First-principles data

With r²SCAN, we obtain for HfZrN (space group Pmn2$_{1}$) a volume per atom of 15.7 Å³/atom.